Simulation summary

Ti2Rh2SbAs in P-4m2; DFT-r2SCAN (remark: without LO-TO splitting); maximum zone-center phonon frequency (no LO-TO splitting) 288 cm-1
Al₂InSc₂N₅ in No. 160; DFT-PBEsol (remark: without LO-TO splitting); maximum zone-center phonon frequency (no LO-TO splitting) 705 cm-1
ScYF₆ in No. 225; r2SCAN+D3(BJ)-ATM (remark: without LO-TO splitting); maximum zone-center phonon frequency (no LO-TO splitting) 622 cm-1
Ga₂AgCuBr₈ in No. 5, at 1.5 GPa; DFT-PBEsol (remark: without LO-TO splitting); maximum zone-center phonon frequency (no LO-TO splitting) 276 cm-1
CuNiSr₂Sb₂ in No. 187, (0001) biaxial strain, ε = +1.2%; DFT-r2SCAN (remark: without LO-TO splitting); maximum zone-center phonon frequency (no LO-TO splitting) 192 cm-1
Zr₄Ti in No. 87; DFT-HSE06 (remark: without LO-TO splitting); maximum zone-center phonon frequency (no LO-TO splitting) 194 cm-1
YZn2Ge in P4/mmm, +0.8% biaxial strain in the (001) plane; DFT (LDA) (remark: without LO-TO splitting); maximum zone-center phonon frequency (no LO-TO splitting) 235 cm-1
Ru₄Nb₅Hf₃ in No. 139, -1% uniaxial deformation along [001]; DFT-PBEsol (remark: without LO-TO splitting); maximum zone-center phonon frequency (no LO-TO splitting) 228 cm-1
In₂Pd in No. 225; BEEF-vdW (remark: without LO-TO splitting); maximum zone-center phonon frequency (no LO-TO splitting) 131 cm-1
Rb2AuH5 in I4mm, +3.6% biaxial strain in the (001) plane, other dimensions held; WC (remark: without LO-TO splitting); maximum zone-center phonon frequency (no LO-TO splitting) 2039 cm-1
ZrSi in F-43m; DFT-PBEsol (remark: without LO-TO splitting); maximum zone-center phonon frequency (no LO-TO splitting) 307 cm-1
NbTa₂Mo₃C₆ in No. 164; DFT-PBEsol (remark: without LO-TO splitting); maximum zone-center phonon frequency (no LO-TO splitting) 680 cm-1
In₃CoNi₂ in No. 65; MACE-MPA-0 (machine-learned potential) (remark: without LO-TO splitting); maximum zone-center phonon frequency (no LO-TO splitting) 212 cm-1
Cl₃F in No. 36; HSE06+D3 (remark: without LO-TO splitting); maximum zone-center phonon frequency (no LO-TO splitting) 719 cm-1
AlB2-type hafnium diboride, +1.5% uniaxial deformation along [11-20]; DFT-r2SCAN (remark: without LO-TO splitting); maximum zone-center phonon frequency (no LO-TO splitting) 808 cm-1
gallium oxide (Ga₂O₃) in No. 60, +2% uniaxial deformation along [001]; MACE-MPA-0 (machine-learned potential) (remark: without LO-TO splitting); maximum zone-center phonon frequency (no LO-TO splitting) 660 cm-1 [lab value: unstrained Ga2O3 (β, C2/m): highest zone-centre phonon 766.7 cm⁻¹ (298 K, Ag(10), highest Raman-active mode)]